DFT results

aqueous species Co(C$_6$H$_5$O)(H$_2$O)$_5$⁺, octahedral, quartet, ligand bound by 1 phenolic O; ligand, in any protonation state: phenolate by B3LYP-D4/C-PCM with no outer waters -> O-H bond length of the most positive H 0.971 Å, zero-point energy 566.1 kJ/mol, coordination number of Co 6
pristine Ru(0001) slab, band of the in-plane vibration of H bonded to three Ru (2 modes per cell) at the reacting site before the step Cl* + H* → HCl (earlier: HCl dissociates at a bond to H), 1.0 nm² cell by PBEsol (remark: such values missed their lab check in r2SCAN+rVV10) -> harmonic wavenumber (intensity-weighted mean) 822 cm-1
alpha-quartz SiO$_2$ [P3$_2$21], magnesium interstitial, with the pure elements as reservoirs by r2SCAN with HSE06 band edges (remark: a lower state may be missing; an unsure finite-size correction; not checked against measurements) -> formation energy with Fermi level in mid gap -0.32 eV, most stable charge with Fermi level in mid gap 2 e
amorphous In-Ga-Zn oxide (In:Ga:Zn = 1:2:1), O atom (bonded to 1 In, 1 Ga and 2 Zn at 1.89 to 2.20 Å), defect-free, quenched sample 1 by LAK on r2SCAN geometries (remark: such values missed their lab check; a learned potential made the glass) -> quadrupole coupling C_Q of ¹⁷O -2.61 MHz
pristine (100) facet of Cu, ordered monolayer of the thiol C11H24S (R-SH → RS* + ½ H2, R = undecyl), 4.51 molecules per nm², 2 per cell by rev-vdW-DF2 (remark: without the metal adatoms that real thiolates bind) -> number of gauche bonds in the tails 0 per cell, mean number of bonds to the surface 4 per molecule, mean bond length from the molecule's S to the surface's Cu 2.35 Å
amorphous multicomponent oxide with In, Ga and Zn cations in a mole ratio of 2:1:2, O atom (bonded to 2 In and 1 Zn; 3.45 Å from the defect) at an O vacancy (charge 0; the missing O was bonded to 2 In and 2 Zn; nearest metals Zn at 1.8 Å, In at 1.9 Å, Zn at 2.2 Å, In at 2.5 Å and In at 2.9 Å) by LAK on r2SCAN geometries (remark: such values missed their lab check; a learned potential made the glass; it may ionize in a larger cell) -> quadrupole coupling C_Q of ¹⁷O 3.62 MHz
shorted MIM structure with TiC(001) plates and a (001)-oriented P4mm BaTiO$_3$ insulator, 17 cation planes thick, ending in BaO, rock-salt TiC strained to fit the film, abrupt single-domain model by TASK on r2SCAN+rVV10 geometries (remark: the same calculation in r2SCAN+rVV10 missed its lab check; the electrode is strained by up to 8.2%; carriers spilled into the film in r2SCAN+rVV10, so barriers and fields reflect a pinned band edge, not the interface; includes any change in the interface's bonding) -> change in the electron barrier on polarization switching (pointing away from the electrode minus toward it) -0.32 eV
amorphous In-Zn oxide (In:Zn = 1:1), O atom (bonded to 2 In and 2 Zn; 3.23 Å from the defect) at an O vacancy (charge 0; the missing O was bonded to 3 In and 1 Zn; nearest metals Zn at 1.8 Å, In at 2.0 Å, In at 2.5 Å, In at 2.7 Å and Zn at 2.8 Å) by LAK on r2SCAN geometries (remark: such values missed their lab check; a learned potential made the glass) -> quadrupole coupling C_Q of ¹⁷O -2.05 MHz
gas-phase dissociation SiMeF⁺ → SiF + CH3⁺ by ωB97M-V//ωB97X-D3(BJ) (remark: not checked against measurements) -> dissociation energy at 0 K 4.23 eV
gas-phase reaction MoO2Br2 + Si(OH)(CH3)(OSiH3)2 → MoO2(OSi(CH3)(OSiH3)2)Br + HBr, second reactant: a molecular model of a silanol beside a methyl; surface modeled: a low-k organosilicate by PBE0-D3(BJ)//ωB97X-D3(BJ) (remark: not checked against measurements) -> activation enthalpy at 298 K (from separated reactants, singlet path) 18.8 kJ/mol
isolated Bi atom on defective free-standing ML 1T-HfSe$_2$ (one V_Se, upper Se sublayer), where it lands from below by r2SCAN+rVV10 (remark: this method missed its lab check) -> height above the sheet's mid-plane -3.36 Å
V$_3$B$_4$ [Immm], r2SCAN structure, axes a < b < c by HSE06 -> mean Fermi velocity 5.79 ×10⁵ m/s
organosilicate glass (SiCOH) with one methyl group to three Si (modelled as Si30C10O55H30), reaction Si-CH3 + H2 → Si-H + CH4 of one molecule with one Si-CH3 bond, at one 1.83 Å bond picked for a low transition state, with the attacked Si bonded to 3 O and 1 C, and the leaving C to 3 H and 1 Si at angles of 107°, 112° and 113° to the bond, with the molecule beside it, before it reacts by r2SCAN+rVV10 (remark: the glass is a bond-switching model) -> distance from the attacked Si to the leaving C 1.83 Å, distance from the attacked Si to the molecule's attacking H 4.02 Å, distance from the molecule's attacking H to the transferred H 0.74 Å, distance from the leaving C to the transferred H 3.82 Å
α-GeTe [R3m], lithium interstitial, with the pure elements as reservoirs by r2SCAN+rVV10 with HSE06 band edges (remark: a lower state may be missing; not checked against measurements) -> formation energy with Fermi level in mid gap -0.46 eV, most stable charge with Fermi level in mid gap 1 e
Si(100)-(2×1):H with one H per dimer atom, reaction Si-H* + SiCl4 → Si-Cl* + SiHCl3, 1.18 nm² cell by r2SCAN+rVV10 (remark: not checked against measurements) -> reaction energy (from the separated reactants to the adsorbed products) -0.35 eV, reaction energy (from the separated reactants to the separated products) -0.06 eV, desorption energy of the gaseous product 0.29 eV
BHOC(CH$_3$)(CHC(CH$_3$)(O))* → acac* + BH* on Mo(111), acac: acetylacetonate by r2SCAN+rVV10//rev-vdW-DF2 (remark: not checked against measurements) -> reaction energy (each species adsorbed separately) -0.28 eV